Simulation summary

r²SCAN+rVV10 gives a Ta-for-Zn substitution (Ta(Zn)) in cubic ZnTe a r_min(Ta–Zn), charge state q = -1 of 2.61 angstrom and a displacement of Ta from the lattice site in charge state -1 of 0.41 angstrom.